Calculated properties

vdW-DF-cx gives the (010) surface of orthorhombic NiGe [Pnma] (3.5 Å film) a surface formation energy of 1.62 J m⁻².